compound & system & method & remark & result \\
\hline
amorphous In-Ga-Zn oxide (In:Ga:Zn = 1:3:2) & O atom (bonded to 3 Ga at 1.86 to 1.90 Å), defect-free, quenched sample 3 & r2SCAN & such values missed their lab check; a learned potential made the glass & oxygen-17 quadrupolar coupling C_Q 5.95 MHz; η (EFG) 0.66 \\
a-InGaZnO$_4$ & O atom (bonded to 2 Ga and 1 Zn; 2.66 Å from the defect) at interstitial H (charge -1; as H on metal; nearest metals Zn at 1.6 Å, In at 2.0 Å, Zn at 2.5 Å, Zn at 2.5 Å and Ga at 3.0 Å) & LAK on r2SCAN geometries & such values missed their lab check; a learned potential made the glass; usually not the lowest form at this charge & oxygen-17 quadrupolar coupling C_Q 3.97 MHz \\
bare Ru(0001) & reaction Hf(NO3)4 → HfN4O12* (with its ring open) at a full inhibitor layer of (dimethylamino)trimethylsilane (bound by SiMe3(NMe2) → SiC5H14N* + ½ H2; 1.9 per nm²), less one molecule per cell,, 1.57 nm² cell, gas at 10 Pa & transition-state theory on optB88-vdW//r2SCAN+rVV10 & not checked against measurements; an upper limit; other bonds change too; with estimated vibrations & log₁₀ of the net reaction rate per surface site (s⁻¹) at 150 °C, side reactions ignored 4.1; log₁₀ of the net reaction rate per surface site (s⁻¹) at 250 °C, side reactions ignored 4.0; log₁₀ of the net reaction rate per surface site (s⁻¹) at 350 °C, side reactions ignored 4.0 \\
gaseous Bi(vinyl)3⁻ & doublet, anion of: trivinylbismuth & ωB97X-D3(BJ) & the ion is at best metastable & zero-point vibrational energy 3.301 eV \\
interstitial O in amorphous Ga-Zn oxide (Ga:Zn = 1:1) & at a site where it rests at charge 0 as a peroxide ion, with O bonded to Zn at 1.99 Å, Ga at 2.01 Å, and O bonded to Ga at 1.89 Å, Fermi level at the conduction band minimum, against ½O2 & DD-PBE0 & a learned potential made the glass; not checked against measurements, and a related check on crystals missed; a single hole may be bound too weakly; one site in one model; includes a lasting rearrangement of the glass & formation energy at charge -1 -0.57 eV \\
elementary step SiH$_2$* + * → SiH* + H* on Cu(111) & - & r2SCAN+rVV10//rev-vdW-DF2 & the same calculation in rev-vdW-DF2 missed its lab check & forward activation barrier from the adsorbed reactant 0.24 eV \\
bond scission in SiH$_2$I$_2$* giving SiHI$_2$* + H* on Si-terminated tetragonal MoSi$_2$(112) after adsorption of an additional 16.9 Si atoms nm⁻² & 1.24 nm² cell & optB88-vdW//rev-vdW-DF2 & the same calculation in rev-vdW-DF2 missed its lab check on clean surfaces' barriers; the layer has a lower arrangement that the search missed; the surface itself rearranges; counts from the reactant's rearranged layer; a lower path, on which other bonds change too, may exist & transition-state energy referenced to the vapour-phase reactant -0.50 eV \\
gaseous SiF2(SMe) & name: difluoro(methanethiolato)silicon & ωB97M-V//ωB97X-D3(BJ) & - & energy of the relaxed cation relative to the cation at the neutral geometry -1.27 eV; energy change of the anion on relaxation from the neutral geometry -0.84 eV \\
clean monoclinic HfO$_2$(-111) substrate after MoF$_6$ adsorption & coverage 0.76 per nm², intact & RPBE-D3//r2SCAN+rVV10 & not checked against measurements; at best metastable, as a reacted form is lower in r2SCAN+rVV10 & E$_{slab}$+ads − E$_{slab}$ − E$_{ads}$,free -1.64 eV \\
perovskite-type SrTiO$_3$ with 2 Y and 1 vacancy, both on the Sr sublattice, per 4 formula units & lowest arrangement found, stress-free, space group Pm, pseudocubic axes a ≤ b ≤ c, single domain at 0 K and fixed strain & LDA & the same calculation in r2SCAN+rVV10 missed its lab check; the cell is polar, so this may be a frozen ferroelectric's response; omits the quantum motion that keeps real SrTiO3 non-polar & c-axis large-signal dielectric constant κ for a ±1 MV/cm field swing 65.8; induced polarization along c at 1 MV/cm 5.74 μC/cm²; dielectric energy density at an applied field of 1 MV/cm in the c direction 2.82 J/cm³ \\
Zr–O bond cleavage in Zr(OH)$_3$-OZr(OH)$_3$ (a cluster model of ZrO$_2$) by H$_3$PO$_4$ in aqueous solution & 3 further explicit waters, etchant at 1 mol/L, a path on which the metal first binds the new group & r2SCAN-D4/SMD//B3LYP-D4 & this method missed its lab check; the change with temperature is unreliable; the metal has fewer neighbors than in many solids, so may react far more easily than its film; the metal may hold too few waters; ωB97M-V's barriers on metals are below measured ones; forms with a further bridge, which can be much lower, were left out & log10 of the reaction rate per bond in 1/s from the Eyring equation at 80 °C with 1 M etchant 3.2; log10 of the reaction rate per bond in 1/s from the Eyring equation at 160 °C with 1 M etchant 4.5 \\
aluminum-doped o-HfO$_2$ (Pbcn), dopant content 6.25% of cation sites, compensating oxygen-vacancy content 1.56% of oxygen sites & clamped to the polar phase's (111) plane at +2% biaxial strain, in its own lowest orientation, one quasi-random Hf30Al2O63 cell & r2SCAN & not checked against measurements & shortest axis of the pseudocubic unit cell 4.987 Å; intermediate axis length of the pseudocubic unit cell 5.164 Å; longest pseudocubic lattice constant 5.551 Å \\
S at the coincidence interface between Ru(0001) and β-Si$_3$N$_4$(0001) & one solute atom per 1.58 nm², matched at 25:3 surface cells, rotated by 30°, Si3N4 strained by 2.6% and 2.6% & r2SCAN & this method missed its lab check; an idealized interface, with no sites tried inside the Si3N4 & change in ideal work of separation per segregant atom, Rice-Wang thermodynamic model, segregant on the Ru fracture surface (negative if embrittling) -2.17 eV; change in work of separation per unit area (solute on the Ru fracture surface) -0.22 J/m^2 \\
H⁺ fragment ion production via e⁻ + SiH$_3$(OH) → SiH$_2$(OH) + H⁺ + 2e⁻ in the gas phase & - & B2GP-PLYP-D3(BJ)//ωB97X-D3(BJ) & not checked against measurements & E$_{th}$ (thermochemical, 0 K) 17.43 eV \\
reactant complex of the gas-phase abstraction TaH3Cp2 + H → TaH2Cp2 + H2 & doublet & PBE0-D3(BJ)//ωB97X-D3(BJ) & not checked against measurements; strong spin-orbit coupling is left out & relative enthalpy ΔH at 298 K (isolated reactants taken as zero) -2.0 kJ mol⁻¹ \\
gaseous SiF3(OCH2CF3) & name: trifluoro(2,2,2-trifluoroethoxy)silane & ωB97X-D3(BJ) & - & zero-point vibrational energy 1.597 eV \\